With scalar-relativistic Hartree-Fock, we obtain for the rubidium–xenon neutral-atom pair in isolation (most stable electronic state found within the spin-unrestricted approach) (remark: unlike r2SCAN's) a net number of unpaired spins (1 Å apart) of 3 and a net number of unpaired spins (1.4 Å apart) of 3.

Calculations on an isolated pair of neutral B and C atoms (lowest electronic state found, spin-unrestricted) with scalar-relativistic LDA (remark: unlike r2SCAN's) yield a net number of unpaired spins (1 Å apart) of 1.

With scalar-relativistic r2SCAN, we obtain for the lithium–zinc neutral-atom pair in isolation (most stable electronic state found within the spin-unrestricted approach) a net number of unpaired spins (2.2 Å apart) of 1, a net number of unpaired spins (2.4 Å apart) of 1 and a net number of unpaired spins (2.6 Å apart) of 1.

Calculations on the antimony–lanthanum neutral-atom pair in isolation (most stable electronic state found within the spin-unrestricted approach) with scalar-relativistic r2SCAN yield a net number of unpaired spins (2.4 Å apart) of 0.00 and a net number of unpaired spins (2.6 Å apart) of 0.00.